Simulation summary

monoclinic HfO2 (P21/c), Pb on Hf's site, charge -1, spin 1/2, about C1 symmetry, nucleus: O with 3 Hf at 2.08 to 2.21 Å and 1 Pb at 2.40 Å, 2.4 Å from the atom with the most spin / HSE06 (remark: this charge is never the stable one) / a_iso(¹⁷O): -43.1 MHz / electron–nuclear dipolar coupling constant T for ¹⁷O (A∥ = A_iso + 2T): -8.60 MHz / quadrupolar coupling constant χ of oxygen-17: -1.21 MHz / η_EFG: 0.16 / site spin magnetisation (Voronoi-cell integration): 0.060 electrons / integrated s spin density inside the atomic PAW sphere: 0.005 electrons